Simulation summary

DFT (LDA) predicts that a Hg atom occupying an In lattice site in orthorhombic yttrium indate (1 out of 8) (remark: doubtful: it includes the strain energy of another functional's geometry) has a substitutional energy of 4.6 eV. HISS predicts that a (101̄0)-oriented surface of EuCdSn in P6₃mc, hexagonal (thickness t = 8.5 Å) has a calculated bandgap of 0.0 eV. hybrid DFT (HSE06) predicts that a neutral Hf interstitial in HfCuGeSi in P4/nmm (32-atom cell) has an electronic DOS in a window of about ±0.4 eV centered on the Fermi energy of 0.199 states/eV per atom. DFT (r2SCAN) predicts that a neutral Zr vacancy defect (site 4 of 4) in HfZr₄Nb₂N₇ in Cm, monoclinic (supercell of 42 atoms) has an electronic DOS in a window of about ±0.4 eV centered on the Fermi energy of 0.320 states/eV per atom. DFT (LDA) predicts that Zn₂SnGeO₆ in R3, rhombohedral has a directional harmonic mean hole mass ⟨1/m_h*⟩⁻¹ of 2.559 m₀ and an excess enthalpy over a mechanical mixture of R3c ZnSnO₃ and R3c ZnGeO₃ of 2.996 meV per atom. DFT-PBEsol gives Ni₂AgAl₃ in P3m1, trigonal (remark: without LO-TO splitting) a highest optical phonon frequency at Γ of 374 cm⁻¹. DFT-PBEsol predicts that a P atom occupying a S lattice site in sodium sulfhydrate (NaHS) in R3m, rhombohedral (1 out of 12) has a total magnetic moment per cell of 1 Bohr magnetons and a maximum spin magnetic moment on a single atom of 0.110 Bohr magnetons. DFT (LDA) gives a (100)-oriented surface of Mg₄Pt₂Ga₃ in C2/m, monoclinic (thickness t = 13.6 Å) a calculated bandgap of 0.0 eV. DFT-PBEsol predicts that TlZnCl₃ in C2/m, monoclinic has a polycrystalline transverse sound velocity of 1.134 km s⁻¹ and a θ_D^el of 125.6 K. DFT-PBEsol predicts that a (112̄0)-oriented surface of Hf₃TiP₄ in P3m1, trigonal (thickness t = 3.6 Å) has a work function Φ of 4.6 eV. r²SCAN+rVV10 predicts that a neutral F interstitial in BaTi2AlO6 in Cm (30-atom cell, from the pure elements) (remark: doubtful: it includes the strain energy of another functional's geometry) has a defect formation energy of -1.8 eV. r²SCAN+SOC gives a (001)-oriented surface of Rh₂AsSb in P2₁/c, monoclinic (thickness t = 5.8 Å) (remark: doubtful: it includes the strain energy of another functional's geometry) a surface energy γ of 1.5 J/m^2. HSE06+BSE predicts that a (110)-oriented surface of rocksalt strontium monosulfide (thickness t = 6.3 Å) has an E_B of the lowest-lying direct exciton of 0.952 eV and a first bright exciton energy E_X of 1.266 eV. SevenNet-l3i5+D3(BJ) (machine-learned potential) predicts that Ag₄BiSb₃O₄S₄ in I4mm, tetragonal has a formation energy of -0.7 eV per atom. DFT (r2SCAN) predicts that Mn2Fe5Co in P3m1 has a formation energy of 0.6 eV per atom. DFT-PBEsol gives a (112̄0)-oriented surface of Hf₂CBi in P6₃/mmc, hexagonal (thickness t = 8.5 Å) a calculated bandgap of 0.0 eV.